{"formula": "Au1 S2 Sc1", "sg": "R3m, No. 160", "xc": "PBEsol+U", "remark": "doubtful", "average high-frequency dielectric constant": 11.96, "isotropically averaged refractive index n(λ → ∞)": 3.458}
{"formula": "Al1 Au1", "sg": "P-6m2, No. 187", "case": "1/1 superlattice", "xc": "HSE06", "average DOS within approximately ±0.4 eV of the Fermi level [states/eV per atom]": 0.279}
{"formula": "CrB-type vanadium monoboride", "case": "-0.8% strain applied along the [010] axis", "xc": "HSE06", "calculated energy gap [eV]": 0.0, "experiment": "unstrained VB (Cmcm): band gap 0 eV (metallic, no gap)"}
{"formula": "CsH2I", "sg": "Pmmn", "xc": "HSE06+D3", "atomic volume [Å³ per atom]": 32}
{"formula": "MgAg2SiTe4", "sg": "I-42m", "case": "-2% biaxial strain in the (100) plane", "xc": "B1WC", "calculated smallest direct gap [eV]": 1.385}
{"formula": "ordered Cd0.25Hg0.5Zn0.25S0.75Se0.25", "sg": "Pm, No. 6", "xc": "r2SCAN", "directionally averaged hole effective mass (harmonic mean) [mₑ]": 0.210, "maximum zone-centre phonon frequency ω_max of the modelled cell [cm-1]": 304.6, "enthalpy of mixing ΔH_mix from the Pm end members Cd3ZnS3Se and Hg3ZnS3Se [meV/atom]": 0.076}
{"formula": "fluorine", "sg": "Fmmm, No. 69", "xc": "GLLB-SC", "calculated energy gap [eV]": 5.9}
{"formula": "B2 S5 Sr2", "sg": "P1, No. 1", "xc": "r2SCAN", "E_form [eV per atom]": -1.4}
{"formula": "Ca1 Ir2 Ti2", "sg": "I4/mmm, No. 139", "xc": "PBEsol+U", "calculated energy gap [eV]": 0.0}
{"formula": "Ag1 Cd1 Cu1 Se4 Si1", "sg": "I-4, No. 82", "case": "+2.4% strain applied along the [110] axis", "xc": "SevenNet-0 (machine-learned potential)", "atomic volume [Å³ per atom]": 25}
{"formula": "O3 Sr1", "sg": "Aea2, No. 41", "case": "[100]–[010] shear strain: +1.5%", "xc": "r2SCAN", "mean NN distance [angstrom]": 1.716, "shortest O nearest-neighbour distance [angstrom]": 1.450, "d_max from O to its first coordination shell [angstrom]": 1.450}
{"formula": "Ni1 Rh1 Ti6", "sg": "Pm-3, No. 200", "xc": "HSE06", "E_form [eV per atom]": -0.3}
{"formula": "La1 Sc1 Se2", "sg": "P4/mmm, No. 123", "xc": "HSE06", "average DOS within approximately ±0.2 eV of the Fermi level [states/eV per atom]": 0.577, "average Fermi velocity [10⁵ m/s]": 6.556, "Hill-averaged shear modulus G_H [GPa]": 28.41, "Hill-averaged Young's modulus [GPa]": 75.99, "elastic constant C11 [GPa]": 117.6, "elastic constant C12 [GPa]": 92.88}
{"formula": "AgCuHgSiTe4", "sg": "I-4", "xc": "PBEsol", "calculated energy gap [eV]": 0.0}
{"formula": "ordered Ge0.5Si0.5O2", "sg": "Cmmm, No. 65", "case": "at 4 GPa", "xc": "PBEsol", "lowest ω_opt(Γ) (< 0 if imaginary) [cm-1]": 175.7, "lattice thermal conductivity at room temperature, averaged over x, y and z [W/(m·K)]": 55.19, "mean κ_lat of the monoisotopic crystal at room temperature [W/(m·K)]": 58.18}
{"formula": "Sc2 Ti1 Zn1", "sg": "P4/mmm, No. 123", "xc": "PBEsol", "lowest ω_opt(Γ) (< 0 if imaginary) [cm-1]": 145.3}
{"formula": "Sr2InO3Cl", "sg": "P4/nmm", "xc": "r2SCAN+D3(BJ)", "directionally averaged hole effective mass (harmonic mean) [mₑ]": 0.846}
{"formula": "W2TaAl", "sg": "P42/mmc", "xc": "EAM (force field)", "elastic constant C44 [GPa]": 77.30, "Hill-averaged Poisson ratio": 0.321, "longitudinal sound speed in the polycrystalline material [km/s]": 5.139, "transverse acoustic velocity v_T in polycrystalline form [km/s]": 2.638, "Debye temperature Θ_D from the average sound velocity [K]": 340.2}
{"formula": "Cd1 Pb4 S1 Te4", "sg": "R-3m, No. 166", "case": "+1% strain applied along the [1-100] axis", "xc": "PBEsol", "total energy per atom referenced to zero strain [meV/atom]": 0.446, "σ (uniaxial, tension positive) [GPa]": 0.470}
{"formula": "Al1 C2 Ti2 V1", "sg": "P3m1, No. 156", "xc": "r2SCAN+rVV10", "remark": "doubtful: it includes the strain energy of another functional's geometry", "E_form [eV per atom]": -0.8}
{"formula": "ordered In0.25Al0.75Bi", "sg": "Cm, No. 8", "xc": "r2SCAN", "calculated density [g/cm3]": 6.345, "mean NN distance [angstrom]": 2.771, "a [angstrom]": 15.15, "b [angstrom]": 4.573, "unit-cell parameter c [angstrom]": 7.914, "cell angle beta (conventional cell) [°]": 100.1}
{"formula": "hafnium ditelluride", "sg": "P63mc, No. 186", "case": "ε_biax = +1% in the (0001) plane", "xc": "r2SCAN+rVV10", "atomic volume [Å³ per atom]": 32}
{"formula": "Cs2 F1 Nb1 O3", "sg": "I4mm, No. 107", "xc": "LDA", "electron band mass [mₑ]": 0.43}
{"formula": "aluminum diboride", "sg": "P6/mmm, No. 191", "case": "+1% [0001] uniaxial strain, lateral dimensions fixed", "xc": "PBEsol", "average DOS within approximately ±0.2 eV of the Fermi level [states/eV per atom]": 0.127, "total energy per atom referenced to zero strain [meV/atom]": 1.175, "σ (uniaxial, tension positive) [GPa]": 3.947}
{"formula": "Lu3 O12 Sc3 Ta1", "sg": "R3, No. 146", "xc": "PBEsol", "E_form [eV per atom]": -3.4}
{"formula": "Bi1 Sb3 Se1 Te5", "sg": "Cm, No. 8", "xc": "HSE06+D3(BJ)", "remark": "doubtful: it includes the strain energy of another functional's geometry", "enthalpy of mixing ΔH_mix from the C2/m end members Sb4SeTe5 and Bi4SeTe5 [meV/atom]": 4.413}
{"formula": "ordered Mg0.5Cd0.25Hg0.25S0.5Se0.5", "sg": "Pmm2, No. 25", "case": "ε_biax = +1.5% in the (010) plane", "xc": "r2SCAN", "static ε_r": 10}
{"formula": "Ag1 Au1 Pd1 Sn2", "sg": "P3m1, No. 156", "xc": "BEEF-vdW", "average DOS within approximately ±0.2 eV of the Fermi level [states/eV per atom]": 0.349}
{"formula": "Co2 Mg1 Nb1", "sg": "P4/mmm, No. 123", "case": "keeping the MgNbPt2 lattice", "xc": "PBEsol", "lowest ω_opt(Γ) (< 0 if imaginary) [cm-1]": 60.57}
{"formula": "Co1 I3", "sg": "R-3, No. 148", "case": "at 6 GPa", "xc": "GLLB-SC", "calculated energy gap [eV]": 0.3}
{"formula": "ordered Hf0.5Ti1.5Cu", "sg": "P4mm, No. 99", "xc": "r2SCAN", "atomic volume [Å³ per atom]": 16}
{"formula": "TaRu2", "sg": "P63/mmc", "xc": "HISS+SOC", "average DOS within approximately ±0.2 eV of the Fermi level [states/eV per atom]": 0.539}